Relaxed structures from a DFT study of La on Al's site next to Zr on Al's site in Al2O3 (R-3c)

They can include metastable forms and reference structures, such as a clean host or a free molecule. Learned potentials proposed many of the starting structures, and made any amorphous part.

A periodic cell (Al74LaO114Zr, charge -1, net moment 2 μB), relaxed in r2SCAN:
190
Lattice="4.7594 10.9914 -4.332 7.1392 -9.6175 -4.332 -11.8986 -1.3739 -4.332" pbc="T T T"
O -0.747 -1.501 -11.864
O 1.653 0.114 -11.904
O -0.908 1.372 -11.923
Al -0.003 -0.006 -11.059
Al 0.017 -2.749 -10.557
Al -2.374 1.376 -10.585
Al 2.382 1.375 -10.589
O 3.106 -2.859 -9.756
O -4.008 -1.265 -9.774
O 5.481 -1.255 -9.757
O 3.295 0.001 -9.752
O -4.013 1.272 -9.753
O 0.732 1.261 -9.765
O 5.481 1.261 -9.76
O -1.641 2.868 -9.764
O 3.118 2.868 -9.791
O 0.919 4.132 -9.792
O -1.652 -5.374 -9.743
O -3.832 -4.105 -9.734
O 0.917 -4.136 -9.732
O -1.638 -2.854 -9.73
O 0.732 -1.257 -9.735
O -1.449 0.004 -9.749
O -3.827 4.105 -9.74
O -1.654 5.389 -9.747
Al -4.763 -5.476 -8.893
Al -0.006 -5.5 -8.9
Al -2.375 -1.361 -8.905
Al 2.379 -1.38 -8.899
Al 7.125 -1.36 -8.908
Al -4.747 2.738 -8.901
Al 4.753 2.747 -8.922
Al 0.021 2.756 -8.942
Al -2.374 6.862 -8.89
Al 2.394 4.147 -8.455
Al -4.758 -8.226 -8.412
Al -2.37 -4.122 -8.422
Al 2.37 -4.128 -8.424
Al -4.753 -0.009 -8.432
Al 0.009 0.019 -8.408
Al 4.75 0.006 -8.424
Al 9.519 0.001 -8.402
Al -2.377 4.133 -8.433
Al -4.794 8.218 -8.364
O 1.464 2.801 -7.696
O -0.927 -9.622 -7.595
O -3.106 -8.362 -7.601
O -5.491 -6.756 -7.567
O -0.74 -6.775 -7.607
O -3.299 -5.485 -7.586
O 1.452 -5.513 -7.589
O -5.489 -4.248 -7.578
O -0.725 -4.25 -7.582
O 4.004 -4.221 -7.575
O 1.659 -2.656 -7.616
O -3.073 -2.645 -7.574
O 6.412 -2.624 -7.59
O -5.564 -1.466 -7.618
O 3.854 -1.406 -7.624
O 8.586 -1.342 -7.567
O -7.433 -0.129 -7.56
O -3.119 -0.112 -7.632
O 1.653 -0.109 -7.566
O 6.403 -0.106 -7.591
O -5.434 1.513 -7.581
O -0.766 1.52 -7.635
O 4.041 1.512 -7.624
O 8.795 1.493 -7.576
O 6.232 2.741 -7.592
O -3.294 2.776 -7.585
O -5.491 4.012 -7.571
O 4.061 4.039 -7.643
O 8.795 4.006 -7.58
O -0.735 4.059 -7.609
O -7.854 5.593 -7.556
O -3.109 5.606 -7.578
O 1.647 5.62 -7.601
O -0.936 6.885 -7.589
O -3.121 8.135 -7.584
O -0.9 -1.359 -7.549
O -5.678 6.843 -7.519
Al -2.39 -6.87 -6.759
Al -2.415 1.387 -6.773
Al -7.132 -6.877 -6.743
Al 2.372 -6.871 -6.737
Al -4.716 -2.785 -6.745
Al 0.027 -2.791 -6.733
Al 4.773 -2.753 -6.749
Al 9.527 -2.696 -6.735
Al -7.064 1.413 -6.723
Al 7.152 1.373 -6.746
Al 2.396 1.458 -6.736
Al -4.753 5.489 -6.724
Al 0 5.544 -6.748
Al 4.755 5.482 -6.743
Al -2.381 9.617 -6.741
Al 2.365 -9.607 -6.256
Al -4.767 -5.5 -6.262
Al -0.004 -5.531 -6.257
Al 4.723 -5.471 -6.252
Al -7.049 -1.38 -6.254
Al -2.392 -1.378 -6.264
Al 2.442 -1.381 -6.271
Al 7.154 -1.372 -6.265
Al -9.567 2.82 -6.271
Al -4.756 2.776 -6.255
Al 4.79 2.763 -6.284
Al -0.049 2.854 -6.338
Al 2.375 6.878 -6.255
Al 7.128 6.796 -6.249
Al -2.392 6.877 -6.25
O 0.937 1.61 -5.65
O 3.275 0.075 -5.562
O -1.89 0.181 -5.5
O -8.628 1.343 -5.498
O 3.163 2.783 -5.538
O 0.707 4.319 -5.461
O 3.115 -8.135 -5.411
O 0.928 -6.895 -5.433
O 5.66 -6.837 -5.379
O -1.662 -5.607 -5.437
O 3.099 -5.615 -5.406
O 7.845 -5.582 -5.359
O -8.785 -4.07 -5.381
O 0.72 -4.117 -5.391
O -4.03 -4.018 -5.424
O 5.493 -4.012 -5.412
O -6.212 -2.767 -5.412
O -1.455 -2.757 -5.415
O 3.333 -2.774 -5.414
O 0.861 -1.754 -5.444
O -8.766 -1.487 -5.448
O -4.038 -1.499 -5.41
O 5.522 -1.513 -5.428
O -6.381 0.116 -5.361
O -3.906 1.432 -5.393
O 5.735 1.379 -5.446
O -6.423 2.642 -5.421
O -1.666 2.676 -5.424
O -4.034 4.249 -5.413
O 5.507 4.233 -5.413
O -1.474 5.522 -5.415
O 3.309 5.52 -5.425
O 5.487 6.733 -5.392
O 0.712 6.798 -5.436
O 3.074 8.327 -5.355
O 0.901 9.627 -5.412
Zr 0.057 -0.002 -4.666
Al 4.756 -8.241 -4.564
Al -2.384 -4.119 -4.576
Al 2.372 -4.139 -4.569
Al -9.517 -0.016 -4.571
Al -4.741 0.007 -4.564
Al 4.847 -0.018 -4.623
Al -2.384 4.146 -4.568
Al 2.359 4.172 -4.636
Al 4.729 8.188 -4.518
Al 2.383 -6.886 -4.092
Al -0.001 -2.801 -4.053
Al 4.759 -2.761 -4.1
Al -4.769 -2.741 -4.098
Al -7.127 1.357 -4.088
Al -2.418 1.398 -4.097
Al 0.006 5.518 -4.092
Al 4.758 5.475 -4.09
La 2.312 1.3 -3.686
O 4.033 -1.267 -3.252
O 3.819 4.103 -3.26
O 1.667 5.532 -3.278
O 1.661 -5.435 -3.227
O -0.935 -4.149 -3.242
O 3.85 -4.14 -3.245
O 1.661 -2.976 -3.208
O -3.142 -2.876 -3.245
O -0.855 -1.412 -3.159
O -5.495 -1.267 -3.246
O -3.328 0.006 -3.241
O -5.498 1.266 -3.228
O -3.132 2.88 -3.243
O 1.412 3.244 -3.232
O -0.986 4.18 -3.237
O -0.833 1.316 -3.142
O 1.284 -0.477 -2.994
Al -2.451 -1.399 -2.39
Al -0.113 2.811 -2.367
Al 2.443 -1.547 -2.312
Al -0.042 -0.139 -1.826
O 0.749 1.465 -1.137
O -1.677 -0.132 -1.036
O 0.903 -1.45 -0.903
